Simulation summary

KCuH₂ (C2/m, #12), neutral point defect V_{Cu}, 32-atom cell, chemical potentials of the pure elements; r²SCAN+D3(BJ)-ATM; defect formation enthalpy ΔHf 1.3 eV
UNi₂Al₃ (Cmmm, #65), neutral point defect V_{Al} (site 1 of 2), 36-atom cell, chemical potentials of the pure elements; SevenNet-0 (machine-learned potential); defect formation enthalpy ΔHf 1.7 eV
NbNi₄Al₅ (P4/mmm, #123), neutral point defect V_{Nb}, 40-atom cell, chemical potentials of the pure elements; MACE-MPA-0 (machine-learned potential); defect formation enthalpy ΔHf 1.9 eV
Ti₂Co₄Al₃ (P3̄m1, #164), neutral point defect V_{Co} (8-fold site), 36-atom cell, chemical potentials of the pure elements; r²SCAN+rVV10; defect formation enthalpy ΔHf 1.4 eV
BeCdHgTe₃ (Cm, #8), neutral point defect Hᵢ, 36-atom cell, chemical potentials of the pure elements; MACE-MPA-0 (machine-learned potential); defect formation enthalpy ΔHf 1.0 eV
LaTa₆Sn₆ (P6/mmm, #191), neutral point defect V_{Sn} (site 3 of 3), 26-atom cell, chemical potentials of the pure elements; BLYP (remark: doubtful: it includes the strain energy of another functional's geometry); defect formation enthalpy ΔHf 2.1 eV
HfTiMoNi (P4mm, #99), neutral point defect V_{Ti}, 32-atom cell, chemical potentials of the pure elements; optPBE-vdW (remark: doubtful: it includes the strain energy of another functional's geometry); defect formation enthalpy ΔHf 2.9 eV
NbMn₈Ru₃ (P3m1, #156), neutral point defect Nb_{Mn} (site 1 of 4), 36-atom cell, chemical potentials of the pure elements; PBEsol; defect formation enthalpy ΔHf 1.4 eV
HfTiCr₄ (F4̄3m, #216), neutral point defect Cr_{Ti}, 24-atom cell, chemical potentials of the pure elements; LDA (remark: doubtful: it includes the strain energy of another functional's geometry); defect formation enthalpy ΔHf 1.6 eV
BeZnSn₂As₄ (I4̄2m, #121), neutral point defect Zn_{Sn}, 32-atom cell, chemical potentials of the pure elements; PBEsol; defect formation enthalpy ΔHf 1.0 eV
Cd₄SnS₃Te₂ (Cm, #8), neutral point defect V_{Cd} (site 2 of 4), 30-atom cell, chemical potentials of the pure elements; LDA (remark: doubtful: it includes the strain energy of another functional's geometry); defect formation enthalpy ΔHf 1.2 eV
AgPS4 (P-1), neutral S vacancy (site 2 of 4), 36-atom cell, from the pure elements; rVV10; defect formation enthalpy ΔHf 0.8 eV